Calculated properties

1. Cr1 K2 O4 Rb1 [#42]: r2SCAN+U average chromium spin moment with its induced spin polarisation included 1 μ_B